Simulation summary

- FeCo3Ni in P21/m, no. 11: HSE06 hybrid DFT (remark: doubtful: it includes the strain energy of another functional's geometry) energy of formation -0.1 eV/atom
- Mo2Fe3Co in P63/mmc, no. 194: MACE-MPA-0 (machine-learned potential) (remark: without LO-TO splitting) top optical phonon 308 cm-1